Crystal, Symmetry, System, Theory, Ionization potential [eV]
Ti3SnO8, Cmmm, (100) surface, DFT-r2SCAN, 7.7
CaPbF₄, "P4/mmm, no. 123", (101) surface plane, DFT-r2SCAN, 6.9
Rb₂HfTe₃O₁₂, "R3̄m, no. 166", (101̄1) surface plane, DFT-r2SCAN, 4.6